First-principles data

## HfRuIrAl (space group F-43m, no. 216)
rev-vdW-DF2 results
bulk modulus K: 221 GPa

## ZnMg4Se2Te3 (space group I-4m2)
MACE-MPA-0 (machine-learned potential) results
bulk modulus K: 42 GPa

## Ca4NPTe (space group Cmcm)
PET-OMat-S (machine-learned potential) results
bulk modulus K: 52 GPa

## Tl2ZrCl4Br2 (space group C2/m, no. 12)
GGA-PBEsol results
bulk modulus K: 11 GPa

## SnPt3Ge2 (space group P6/mmm, no. 191)
PET-OMat-S (machine-learned potential) results
remark: doubtful: it relaxed to a cell whose proportions differ from the given one's by over 8%
bulk modulus K: 137 GPa

## ordered Ba0.5Sr1.5Zn (space group P4mm, no. 99)
HSE06 hybrid DFT results
bulk modulus K: 16 GPa

## Ca2Br7Cl (space group P1)
PET-MAD-S 1.6 (machine-learned potential) results
bulk modulus K: 17 GPa

## NaBeAs (space group P4/nmm)
PET-OMat-S (machine-learned potential) results
bulk modulus K: 44 GPa

## Ir2Si (space group Fm-3m)
HSEsol results
bulk modulus K: 297 GPa

## ordered Ga0.75Al0.25As0.5Sb0.5 (space group Pmm2, no. 25)
HSE06 hybrid DFT results
bulk modulus K: 62 GPa

## LiIrBi2O6 (space group R3)
MACE-MPA-0 (machine-learned potential) results
bulk modulus K: 39 GPa

## NaLiS (space group F-43m)
GGA-PBEsol results
bulk modulus K: 35 GPa

## SrMgPtGe2 (space group I-4m2, no. 119)
PET-OMat-S (machine-learned potential) results
bulk modulus K: 69 GPa

## YCuOTe (space group P4/nmm, no. 129)
GGA-PBEsol results
bulk modulus K: 84 GPa

## Sc3S4 (space group C2/m)
GGA-PBEsol results
bulk modulus K: 70 GPa

## ZnAlBO4 (space group I-4, no. 82)
GGA-PBEsol results
bulk modulus K: 153 GPa